Q: What does DFT-r2SCAN give for a (100)-oriented tetragonal Sc2MgGa2 surface (P4/mbm, no. 127)?
A: The surface energy is 1.44 J/m².

Task: estimate the an estimate of the branch point (r2SCAN) result for Mg2CdSe3 (Cc).
Answer: height of the branch point above the valence-band top 1.87 eV

Q: What does r2SCAN+rVV10 give for ZrSe3/WTeS bilayer?
A: The binding energy is 17.3 meV/Å², the spacing is 3.42 Å and the interface dipole is -0.0407 eV.

Task: estimate the r2SCAN+rVV10 result for the YbIn(110)/BP(110) interface.
Answer: shortest distance across 2.48 Å and interface dipole -1.79 eV

Q: What does r2SCAN+rVV10 give for the CuInS2(110)/K2SiF6(110) interface?
A: The work of separation is 0.311 J/m², the shortest distance across is 2.29 Å and the interface dipole is 0.464 eV.

Task: estimate the HSE06 with r2SCAN's spin-orbit shift result for PbI2/PbFI bilayer.
Answer: calculated lower sheet's gap 2.77 eV and calculated upper sheet's gap 2.54 eV

Task: estimate the r2SCAN+rVV10 result for the cubic GaN(110)/SrMg2N2(0001) interface.
Answer: work of separation 1.88 J/m², shortest distance across 2.01 Å and interface dipole 2.00 eV

Q: What does r2SCAN+rVV10 give for the ZnAs2(100)/Sb2Se3(101) interface?
A: The work of separation is 0.393 J/m², the shortest distance across is 2.51 Å and the interface dipole is -0.318 eV.

Task: estimate the a dielectric-dependent hybrid + spin-orbit coupling result for the junction between β-Al0.25Ga1.75O3 and β-AlGaO3 on β-Al0.25Ga1.75O3(−201) (remark: this method failed a lab check: barrier for holes).
Answer: hole barrier from the first layer into the second 0.126 eV

Task: estimate the a dielectric-dependent hybrid + spin-orbit coupling result for the junction between Sr0.5Pb0.5Hf0.75Sn0.25O3 and SrHfO3 on SrHfO3(001) (remark: this method failed a lab check: barrier for electrons).
Answer: electron barrier from the first layer into the second 0.973 eV

Task: estimate the DFT-r2SCAN result for monoclinic LaY2Au3 (P21/m, no. 11).
Answer: shear modulus 20 GPa and Young's modulus 55 GPa

Task: estimate the DFT-r2SCAN result for a (010)-oriented fergusonite YNbO4 surface (C2/c, no. 15).
Answer: surface energy 0.80 J/m²